Q: What does r2SCAN shifted to the HSE06 gap give for pyrite-type SiN2?
A: The onset of direct absorption at 10 per μm is 7.67 eV, the direct absorption at 589 nm is 0.00 per μm and the efficiency of an ideal solar cell 0.5 μm thick by direct absorption is 0.0 %.

Q: What does r2SCAN shifted to the HSE06 gap with spin–orbit coupling give for TlAlO2 (Fd-3m)?
A: The onset of direct absorption at 10 per μm is 4.06 eV, the direct absorption at 589 nm is 0.00 per μm and the efficiency of an ideal solar cell 0.5 μm thick by direct absorption is 1.3 %.